Q: What does ωB97M-V//r2SCAN+rVV10 give for the ligand transfer F* + CF3COOH → CF3COO* + HF, which hands CF3COO to a top Zn atom (originally bonded to 4 F and 1 O) on fluorinated wurtzite ZnO (10-10) surface with an F coverage of 11.9 nm⁻² (1.34 nm² slab cell) (remark: r2SCAN+rVV10 missed its lab check on barriers; a lower path may exist; the barrier may be largely the molecule's release from another site; the saddle may be that of another motion; the surface is metastable, as it has a lower form)?
A: The intrinsic activation energy (relative to the adsorbed reactant) is 0.70 eV, the apparent activation barrier relative to the separated reactants is -0.29 eV and the Ea,rev (from the adsorbed products) is 0.26 eV.

Q: What does RPBE//rev-vdW-DF2 give for AlHCl adsorbed on Al/Ru-terminated RuAl(110) (remark: the same calculation in rev-vdW-DF2 missed its lab check)?
A: The ΔEf vs. Al(s) and HCl(g) is -2.91 eV.

Task: estimate the r2SCAN with half a core hole result for an O atom (neighbours Ga at 1.92 Å (which has 3 O), In at 2.15 Å (5 O), In at 2.23 Å (6 O), In at 2.39 Å (6 O); 3.2 Å from the defect) at an O vacancy (charge 0; the missing O was bonded to 1 In, 1 Ga and 1 Zn; nearest metals Ga at 1.5 Å, In at 1.9 Å, Zn at 2.5 Å, Ga at 3.4 Å and Zn at 3.5 Å) in amorphous multicomponent oxide with In, Ga and Zn cations in a mole ratio of 2:1:1 (remark: such values missed their lab check; a learned potential made the glass).
Answer: O K-edge onset energy relative to that of the same atom in the defect-free cell -0.25 eV and O K-edge XAS centroid shift vs. the same atom in the defect-free structure 0.02 eV

Q: What does HSE06 on r2SCAN geometries give for an O atom (bonded to 4 In; to 3 In without the defect; 3.02 Å from the defect) at an O vacancy with one H 3.2 Å away (charge -1; as H on metal; the missing O was bonded to 3 In and 1 Ga; the metals nearest to the vacant site are Ga at 1.7 Å, In at 1.8 Å, In at 2.5 Å, Ga at 3.6 Å and Ga at 3.7 Å) in amorphous InGaO_x (In/Ga = 1/1) (remark: such values missed their lab check; a learned potential made the glass; metals trap two of the electrons, and in HSE06 such forms are almost never as stable as charge +1)?
A: The electric quadrupole coupling constant C_Q of the O-17 nucleus is -3.46 MHz.

Task: estimate the r2SCAN+rVV10 result for the band of the Ta-N stretch of N bonded to two C and Ta (2 modes per cell) at the reacting site after the step Ta(NMe2)5 → Ta(NMe2)4* + NMe2* on Ru(0001) with no preadsorbed species (1.0 nm² per periodic cell) (remark: such values missed their lab check in r2SCAN+rVV10; the product may have lower forms).
Answer: position of the band's lowest-lying mode in the harmonic approximation 308 cm-1 and highest harmonic normal-mode frequency within the band 316 cm-1

Q: What does RPBE on r2SCAN geometries give for In on Ir's site in IrO2 [P42/mnm] (rich limits set by the pure elements or spontaneous vacancies, ignoring other compounds) (remark: not checked against measurements)?
A: The dissolution energy of In from bulk In (Ir-rich) is -1.42 eV and the dissolution energy of In from bulk In (O-rich) is -3.24 eV.

Task: estimate the harmonic transition-state theory on RPBE//rev-vdW-DF2 result for AlH3Cl* → AlH2Cl* + H* over the clean Al-terminated D023-ZrAl3(110) surface.
Answer: log10(kf/s⁻¹) at 200 °C 13.0, log10(kf/s⁻¹) at 300 °C 13.1, log10(kf/s⁻¹) at 400 °C 13.1 and 300 °C reverse rate constant per site at unit coverages, log10(k/s⁻¹) 9.1

Q: What does PBEsol on rescaled r2SCAN geometries give for the Ge-C pair (Ge on Si's site and C off-centre on a vacant Ni site) in NiSi [Pnma] (MnP type structure, 96-site supercell) (remark: not checked against measurements; may include binding to the vacancy beside C; only an order of magnitude, with no vibrational entropy)?
A: The log₁₀ Keq for the pairing reaction X + Y ⇌ XY at 100 °C (dilute limit, concentrations normalized per host atom) is 2.7 and the log₁₀ Keq for the pairing reaction X + Y ⇌ XY at 400 °C (dilute limit, concentrations normalized per host atom) is 1.8.